First-principles data

1. InGaZnO₄ in the amorphous phase, O atom (bonded to 1 In and 3 Zn; 3.25 Å from the defect) at interstitial H (charge +1; as a hydroxyl; nearest metals Ga at 2.4 Å, Zn at 2.5 Å, Zn at 2.7 Å, Zn at 2.8 Å and Ga at 2.9 Å): LAK on r2SCAN geometries (remark: such values missed their lab check; a learned potential made the glass; includes a lasting rearrangement of the glass) ¹⁷O C_Q 1.59 MHz